We ran B2GP-PLYP-D3(BJ)//ωB97X-D3(BJ) on the gas-phase dissociation SiH2(thf) → SiH(thf) + H (thf: tetrahydrofuran) (remark: not checked against measurements) and found that its bond dissociation energy at 0 K is 3.22 eV. We ran harmonic transition-state theory on rev-vdW-DF2 on NHN(ads) → N2(ads) + H(ads) on the Ru(10-15) surface (remark: this method missed its lab check on barriers) and found that its log10 of the forward rate constant in s⁻¹ (200 °C) is 3.5, its log10 of the forward rate constant in s⁻¹ (300 °C) is 5.3, its log10 of the forward rate constant in s⁻¹ (400 °C) is 6.5 and its log10 of the backward rate constant in s⁻¹ (300 °C, per site at unit coverages) is 1.7. We ran r²SCAN on a Zn atom (bonded to 4 O; 3.39 Å from the defect) at an O vacancy holding one H (charge -1; as H on metal; the missing O was bonded to 2 In, 1 Ga and 1 Zn; nearest metals Ga at 1.7 Å, Zn at 2.6 Å, In at 2.6 Å, In at 3.0 Å and Zn at 3.4 Å) in low-density non-crystalline InGaZnO4 (mass density 4.75 g/cm³) (remark: not checked against measurements; a learned potential made the glass; it may ionize in a larger cell; metals trap two of the electrons, and in HSE06 such forms are almost never as stable as charge +1; includes a lasting rearrangement of the glass; without the cell's charged background, about 0.2 eV higher per unit of positive charge; with the core hole its sign may differ) and found that its initial-state Zn 1s binding-energy shift (relative to its element's mean in the defect-free film) is 0.32 eV and its initial-state Zn 1s binding-energy shift (relative to the same atom without the defect) is -0.09 eV. When an unsupported (111) film with a thickness of 3.1 nm, made of Cu (copper) (No. 225) (15-atomic-layer slab, ordered F adsorption on the top side at a coverage of 9 × 10¹⁴ atoms/cm²) is calculated with PBEsol on rescaled r2SCAN geometries (remark: this method missed its lab check on elements' work functions), the work function (mean of the top and bottom faces) is 5.71 eV. When the reaction [C4H10O3P]H* + Hf(NMe2)4 → [C4H10O3P]Hf(NMe2)3* + HNMe2 (Hf(NMe2)4 = tetrakis(dimethylamido)hafnium) at a full inhibitor layer of butylphosphonic acid (bound by BuPO3H2 + OH* → PC4H10O3* + H2O; 4.5 per nm²), less one molecule per cell, on monoclinic ZrO2(-111), hydroxylated (4.5 bridging OH per nm²) (1.33 nm² surface unit cell, gas-phase pressure of 10 Pa) is calculated with transition-state theory on rev-vdW-DF2//r2SCAN+rVV10 (remark: not checked against measurements; a chelated product may be lower; from a constrained structure, not a true saddle; the reference layer relaxed to a lower form; the top may be a constrained point on the way into the layer; with estimated vibrations), the log10 of the net rate per site in s⁻¹, ignoring competing reactions (150 °C) is -1.6, the log10 of the net rate per site in s⁻¹, ignoring competing reactions (250 °C) is -2.9 and the log10 of the net rate per site in s⁻¹, ignoring competing reactions (350 °C) is -3.7. When F_O in amorphous In-Ga-Zn-O (In:Ga:Zn = 2:3:1) (O site originally coordinated by two Ga at 1.84 and 1.87 Å and one In at 2.07 Å) is calculated with HISS (remark: a learned potential made the glass; not checked against measurements; one site in one model), the reaction energy of filling the O vacancy (negative if favourable) (from ½F2, charge 0 when empty and +1 when filled, Fermi level at the conduction band minimum) is -3.56 eV and the reaction energy of filling the O vacancy (negative if favourable) (from ½F2, charge +2 when empty and +1 when filled, Fermi level at the conduction band minimum) is -6.08 eV. We ran HSE06 on a defect pair of a vacancy on the Mg sublattice and a vacancy on the O sublattice in MgO (magnesium oxide) (charge -1, spin 1/2, about C4v symmetry, nucleus: Mg with 5 O at 2.02 to 2.14 Å, 3.12 Å from the atom with the most spin, mean of 4 alike) (remark: the isotropic part lacks core polarization) and found that its principal ²⁵Mg hyperfine value (smallest in size) is -13.4 MHz, its principal ²⁵Mg hyperfine value (middle in size) is -13.4 MHz and its principal ²⁵Mg hyperfine value (largest in size) is -17.9 MHz. We ran HSE06 on r2SCAN+rVV10 geometries on 4H hexagonal RbTaO3 (stress-free) (remark: not checked against measurements; the 4H hexagonal cell's phonons weren't tested) and found that its energy relative to the perovskite phase is 134.3 meV per formula unit. When gaseous CHF2CHF2 (name: 1,1,2,2-tetrafluoroethane) is calculated with CCSD(T)//ωB97X-D3(BJ), the vertical ionization energy is 13.09 eV and the adiabatic ionization energy is 11.69 eV. We ran r2SCAN+rVV10 on adsorbed Pd cluster of size n = 6 on Mo(110) (most stable flat-lying geometry) and found that its shortest Pd-Pd distance within the cluster is 2.75 Å, its shortest distance to a surface Mo atom is 2.54 Å, its net Bader charge on the cluster is -3.10 e, its net Hirshfeld spin moment on the cluster is 0.0 μB and its adhesion energy against the free cluster frozen in this shape (positive if bound) is 24.20 eV. When the reaction CH2NH* → CHNH* + H* on Si-terminated hexagonal MoSi2(10-11) is calculated with RPBE//rev-vdW-DF2, the activation barrier from the adsorbed reactant is 1.07 eV and the energy of the transition state relative to the gas-phase reactant is -0.26 eV. We ran RPBE + transition-state theory with a kT/h prefactor on V_O near the GeO2/Ge(001) interface (0.6 Å into the amorphous GeO2 from interface 1, total charge 0, reaction: Ge-Ge + H2 → Ge-H + H-Ge) (remark: one path at one site in one model; the bonds that change differ from those named; may include a change elsewhere in the stack; not checked against measurements) and found that its log10 of the zero-point-corrected forward rate per second (at 125 °C) is 3.3, its log10 of the zero-point-corrected forward rate per second (at 400 °C) is 7.5, its log10 of the zero-point-corrected reverse rate per second (at 125 °C) is -1.9 and its log10 of the zero-point-corrected reverse rate per second (at 400 °C) is 4.4. We ran PBEsol on rescaled r2SCAN geometries on an unsupported (111) film with a thickness of 0.51 nm, made of CoSi (cobalt monosilicide) (No. 198) (asymmetric slab of 8 atomic layers, Co-terminated top surface cut 0.71 Å above the next Si layer) (remark: not checked against measurements) and found that its excess energy over the bulk crystal (0 K) is 0.685 eV/atom and its excess energy per nominal surface area (0 K) is 2.63 J/m². When Zn(allyl)(g) + e⁻ → Zn(g) + allyl⁻(g) is calculated with CCSD(T)//ωB97X-D3(BJ) (remark: not checked against measurements), the thermochemical threshold energy at 0 K is -0.33 eV. When the reaction O-H* + MoO2Cl2 → O-MoO2Cl* + HCl at a full inhibitor layer of (3-aminopropyl)triethoxysilane (bound by APTES + H* → SiC7H18NO2* + C2H6O; 1.4 per nm²) on a-SiO2 slab with 4.1 surface OH per nm² (1.45 nm² of surface per supercell) is calculated with r2SCAN+rVV10 (remark: an unconfirmed saddle; one patch of a glass that a learned potential made; the slab has a lower form), the reacting H-Cl distance at the transition state is 1.70 Å, the reacting Mo-O distance at the transition state is 2.02 Å, the reacting O-H distance at the transition state (shortest of 3) is 1.00 Å, the reacting O-H distance at the transition state (longest of 3) is 1.77 Å and the reacting Mo-Cl distance at the transition state is 2.72 Å. When TaCl5 surface species on an Al3Ta(110) slab with aluminum termination is calculated with optB88-vdW//rev-vdW-DF2 (remark: the same calculation in rev-vdW-DF2 missed its lab check), the adsorption energy (negative if bound) is -2.33 eV and the formation energy (against Ta(s), HCl(g) and H2(g)) is -6.64 eV.